Computed values

AgScSe2 (P-3m1), valence-band holes | r²SCAN + SOC (remark: The undoped crystal's own electrons and holes change the coefficient by 10 μV/K or more up to 10¹⁸ per cm³ at 900 K, and the second set's often at heavier doping and lower temperature too. Those values hang on the gap, and on giving electrons and holes the same relaxation time. r2SCAN usually makes a gap too narrow. HSE06 gives these bands a gap of 1.38 eV) | highest power factor over relaxation time (300 K) 30 ×10¹⁰ W/(m K² s) | highest power factor over relaxation time (600 K) 74 ×10¹⁰ W/(m K² s) | highest power factor over relaxation time (900 K) 120 ×10¹⁰ W/(m K² s)
TbH3 (P-3c1), electrons | r²SCAN + SOC (remark: The undoped crystal's own electrons and holes change the coefficient by 10 μV/K or more up to 10¹⁹ per cm³ at 300 K, up to 10¹⁹ at 600 K and up to 10²⁰ at 900 K, and the second set's often at heavier doping and lower temperature too. Those values, of which some even have their sign reversed, hang on the gap, and on giving electrons and holes the same relaxation time. r2SCAN can close a real gap. In the DFT code and without spin-orbit coupling, HSE06 gives these bands a gap of 0.27 eV) | highest power factor over relaxation time (with a coefficient of at least 100 microvolt per K, 300 K) 2.6 ×10¹⁰ W/(m K² s) | highest power factor over relaxation time (with a coefficient of at least 100 microvolt per K, 600 K) 7.2 ×10¹⁰ W/(m K² s) | highest power factor over relaxation time (with a coefficient of at least 100 microvolt per K, 900 K) 13 ×10¹⁰ W/(m K² s)